Computed values

Formula & Space group & Functional & Remark & Result \\
\hline
Li₅FeBr₈ & Cmmm & r2SCAN+U shifted to the HSE06 gap & - & refractive index n along [100] at λ = 589 nm 2.06; refractive index at 589 nm for light polarized along b 2.05; refractive index n in the crystallographic c direction at λ = 589 nm 2.09 \\
NbV₂B₄ & Immm & r2SCAN & - & single-crystal elastic constant C44 223 GPa; single-crystal elastic constant C55 220 GPa; single-crystal elastic constant C66 281 GPa \\
K2GeO3 & Cmc21 & r2SCAN & - & energy separation between the two highest valence bands 0.00 eV \\
Ni₅GaSe₈ & F4̄3m & r2SCAN & - & DOS at E_F 0.35 per eV per atom \\
C₉H₁₃NO₃ & P2₁ & r2SCAN+rVV10 & - & H–O nearest-neighbor distance 0.98 angstrom; H–N nearest-neighbor distance 1.05 angstrom; C–H nearest-neighbor distance 1.08 angstrom; C–O nearest-neighbor distance 1.34 angstrom; first-neighbor distance r(C–C) 1.39 angstrom \\
Rb₂HgI₂F₂ & I4/mmm & r2SCAN+rVV10 shifted to the HSE06 gap & - & n(E ⊥ c) at 589 nm 1.83; refractive index n in the crystallographic c direction at λ = 589 nm 2.16 \\
Ba₂AuGa & P2₁/m & r2SCAN & - & plasma frequency 1.73 eV; √⟨v_F²⟩ 2.93 ×10⁵ m/s; electrical resistivity times electron MFP 53.6 ×10⁻¹⁶ Ω m²; smallest principal plasma frequency 1.06 eV; maximum Drude plasma frequency 2.45 eV; resistivity scaling figure of merit ρλ for the best axis 29.4 ×10⁻¹⁶ Ω m² \\
AgZnSn & I4/mmm & r2SCAN & - & plasma frequency 7.08 eV; √⟨v_F²⟩ 11.9 ×10⁵ m/s; electrical resistivity times electron MFP 12.7 ×10⁻¹⁶ Ω m²; smallest principal plasma frequency 6.31 eV; maximum Drude plasma frequency 7.43 eV; resistivity scaling figure of merit ρλ for the best axis 11.6 ×10⁻¹⁶ Ω m² \\
Y₃InSe₆ & Cmc2₁ & r2SCAN+rVV10 & - & Pugh ratio (K/G) 2.11; speed of sound (longitudinal) 4.22 km/s; sound velocity v_T (shear mode) 2.27 km/s; mean acoustic wave velocity 2.54 km/s; T_Debye 253 K; amorphous limit of the lattice thermal conductivity 0.55 W/(m K) \\
Pd₃ScO₆ & Cmmm & r2SCAN & - & CIELAB lightness 70; CIE 1976 a* coordinate -3; CIELAB b* 4; chroma C* 5 \\
thallium(I) hexafluorophosphate (TlPF₆) & R3̄m & r2SCAN & - & electron effective mass in the ab plane 0.86 m₀; electron m* (∥ c) 1.0 m₀ \\
LiNpTiS4 & Imma & r2SCAN & - & average QTAIM atomic volume of Li 4.1 Å³; average QTAIM atomic volume of Np 19.8 Å³; average QTAIM atomic volume of Ti 9.3 Å³; average QTAIM atomic volume of S 30.4 Å³ \\
YMg₄Pd & Pmma & r2SCAN & - & average QTAIM atomic volume of Y 22.0 Å³; average QTAIM atomic volume of Mg 14.5 Å³; average QTAIM atomic volume of Pd 51.8 Å³ \\
Ti₁₀VSb₅ & I422 & r2SCAN & - & average QTAIM atomic volume of Ti 13.0 Å³; average QTAIM atomic volume of V 17.9 Å³; average QTAIM atomic volume of Sb 28.6 Å³ \\
KLi2AsO4 & I-42m & r2SCAN & - & electron effective mass in the ab plane 0.59 m₀; electron m* (∥ c) 0.49 m₀ \\
Ba10CuZn4W5O30 & C2/m & r2SCAN & - & effective density of states for holes at T = 300 K 5e+20 cm^-3; E(VB) − E(VB−1) in the spin channel of the valence-band maximum 0.70 eV; energy separation between the spin-up and spin-down valence-band maxima 0.46 eV \\
LiNb3O8 & P21/c & r2SCAN & - & m_e* 4.50 m₀ \\
Tm₂MoSbO₈ & Cmmm & r2SCAN+U & 4f levels left out & hull distance 72 meV/atom; D_calc 7.43 g/cm^3; M_tot (excl. 4f) 0.00 μB per formula unit; formation enthalpy with spin-orbit coupling -2.784 eV per atom \\
ThTeO₅ & C2/c & r2SCAN & - & hull distance 0.0 meV/atom; cohesion energy 5.57 eV per atom; D_calc 7.03 g/cm^3; formation enthalpy with spin-orbit coupling -2.359 eV per atom \\
CrRh₃ & Pm3̄m & r2SCAN & - & single-crystal elastic constant C11 374 GPa; single-crystal elastic constant C12 175 GPa; single-crystal elastic constant C44 181 GPa \\
Rb₃AuTe₂ & R3̄c & r2SCAN+rVV10 & - & density of states effective mass for electrons 0.42 m₀; N_c at 300 K 6.9e+18 cm^-3; energy separation between the two lowest conduction bands 0.65 eV; effective mass of a hole (m*_h) 7.8 m₀; density of states effective mass of holes 15 m₀; effective density of states for holes at T = 300 K 1.4e+21 cm^-3 \\
BaLa₄Cu₅O₁₂ & P4/m & r2SCAN & - & electron effective mass in the ab plane 1.3 m₀; electron m* (∥ c) 1.1 m₀ \\
C₁₂H₁₈O₇ & P1̄ & r2SCAN+rVV10 & - & volume 9 Å^3/atom \\
Y2CuAl3 & P3m1 & r2SCAN & - & intensity reflection coefficient at 450 nm 40 %; intensity reflection coefficient at 550 nm 49 %; intensity reflection coefficient at 633 nm 58 %; intensity reflection coefficient at 650 nm 59 % \\
MgTiCu₂ & P4/mmm & r2SCAN & - & volume 15 Å^3/atom \\
YSc₂Au & Immm & r2SCAN & - & mean Bader effective charge Q_B of Au -2.52 e \\
La3IrPt2Zn3 & P-62m & r2SCAN & - & DOS(E_F) (with SOC) 0.60 per eV per atom; cohesive energy with SOC 4.47 eV per atom \\
RhTi₃Te₆ & R3̄ & r2SCAN & - & Im ε_inter at ħω = 0.5 eV 56; Im ε_inter at ħω = 0.75 eV 38; Im ε_inter at ħω = 1 eV 19; Im ε_inter at ħω = 1.25 eV 17; Im ε_inter at ħω = 1.5 eV 19; Im ε_inter at ħω = 2 eV 14 \\
PuAmO₃ & Pnma & r2SCAN & - & Pu atomic magnetic moment μ(Pu) 3.93 μB; Am atomic magnetic moment μ(Am) 5.84 μB \\
SrCu₂GeS₄ & C2 & r2SCAN & - & Pugh ratio (K/G) 2.10; speed of sound (longitudinal) 4.26 km/s; sound velocity v_T (shear mode) 2.30 km/s; mean acoustic wave velocity 2.57 km/s; T_Debye 276 K; amorphous limit of the lattice thermal conductivity 0.64 W/(m K) \\
cupric fluoride (CuF₂) & Pbca & r2SCAN & - & electron mass parallel to the b-axis 3.2 m₀; electron m* (∥ c) 27 m₀; electron effective mass along the a axis 44 m₀ \\
Ta₂Ir₂AlSb & I4̄2d & r2SCAN & - & ΔH_f -0.7 eV per atom \\